r2SCAN predicts that Li2PdGe [F-43m, No. 216] has a total magnetic moment per atom of 0.00 Bohr magnetons per atom.
r2SCAN gives ordered LiMg0.5Cd0.5P [P-4m2, No. 115] a total magnetic moment per atom of 0.00 Bohr magnetons per atom.
r2SCAN predicts that K2CuAlC6 [Imma, No. 74] has a total magnetic moment per atom of 0.00 Bohr magnetons per atom.
r2SCAN+rVV10 predicts that NaBiO2 [P42mc, No. 105] has a total magnetic moment per atom of 0.00 Bohr magnetons per atom.
r2SCAN+rVV10 predicts that (H3O)Sr(HSO4)(SO4) [P-1] has a total magnetic moment per atom of 0.00 Bohr magnetons per atom.
r2SCAN gives HfFeRh2 [Fm-3m, No. 225] (remark: the magnetic order is undecided) a total magnetic moment per atom of 0.99 Bohr magnetons per atom.
r2SCAN gives Cr3N2 [I4/mmm, No. 139] a total magnetic moment per atom of 0.41 Bohr magnetons per atom.
PBE predicts that NaLaAu2Ge2 [P-3m1, No. 164] has a total magnetic moment per atom of 0.00 Bohr magnetons per atom.
r2SCAN predicts that Au4Sn5 [P63/mmc, No. 194] has a total magnetic moment per atom of 0.00 Bohr magnetons per atom.
r2SCAN+U predicts that U3O8 [Ama2, No. 40] has a total magnetic moment per atom of 0.00 Bohr magnetons per atom.
r2SCAN predicts that K3Pt2O4 [Cmcm, No. 63] (remark: the magnetic order is undecided) has a total magnetic moment per atom of 0.11 Bohr magnetons per atom.
HSE06 gives Ba2CdH6 [Fm-3m] a total magnetic moment per atom of 0.00 Bohr magnetons per atom.
r2SCAN predicts that Cu2HfIn [Fm-3m, No. 225] has a total magnetic moment per atom of 0.00 Bohr magnetons per atom.
r2SCAN predicts that BaSrYNbO6 [F-43m, No. 216] has a total magnetic moment per atom of 0.00 Bohr magnetons per atom.
PBE gives ordered Hf0.5Zr0.5O2 [I41/a, No. 88] a total magnetic moment per atom of 0.00 Bohr magnetons per atom.
vdW-DF3-opt2 gives HgI2 [Cmc21] a total magnetic moment per atom of 0.00 Bohr magnetons per atom.
rev-vdW-DF2 gives Ca2PoI2 [R-3m, No. 166] a total magnetic moment per atom of 0.00 Bohr magnetons per atom.
r2SCAN predicts that Ω-U2Mo has a total magnetic moment per atom of 0.00 Bohr magnetons per atom.
r2SCAN gives Mn3Fe5As4 [P4mm, No. 99] (remark: the magnetic order is undecided) a total magnetic moment per atom of 0.00 Bohr magnetons per atom.
r2SCAN predicts that NiP3O9 [P1] has a total magnetic moment per atom of 0.08 Bohr magnetons per atom.
r2SCAN predicts that Ag5Zn2Fe3O10 [C2/m, No. 12] has a total magnetic moment per atom of 0.65 Bohr magnetons per atom.
r2SCAN+rVV10 gives Bi2O2Se [C2/m, No. 12] a total magnetic moment per atom of 0.00 Bohr magnetons per atom.
r2SCAN+rVV10 predicts that Tl2Hg3Se4 [C222, No. 21] has a total magnetic moment per atom of 0.00 Bohr magnetons per atom.
HSEsol gives Cs2CdSnSe4 [I-42m] a total magnetic moment per atom of 0.00 Bohr magnetons per atom.
HSEsol predicts that NaAgBrCl [P-6m2] has a total magnetic moment per atom of 0.00 Bohr magnetons per atom.
r2SCAN+U predicts that CrV2O5 [Cc, No. 9] has a total magnetic moment per atom of 0.00 Bohr magnetons per atom.
r2SCAN gives Ca3Ir4Si4 [I-43m, No. 217] a total magnetic moment per atom of 0.00 Bohr magnetons per atom.
r2SCAN predicts that CeCo2P4 [I4/mmm] has a total magnetic moment per atom of 0.00 Bohr magnetons per atom.
r2SCAN+rVV10 gives ArW2Te4 [P-3m1, No. 164] a total magnetic moment per atom of 0.00 Bohr magnetons per atom.
PBE gives Ca2Pt9Cu2B4 [P6/mmm] a total magnetic moment per atom of 0.00 Bohr magnetons per atom.
PBE gives Pt2P [I4/mmm, No. 139] a total magnetic moment per atom of 0.00 Bohr magnetons per atom.
r2SCAN+rVV10 predicts that CsRb2KS4 [Pmm2] has a total magnetic moment per atom of 0.00 Bohr magnetons per atom.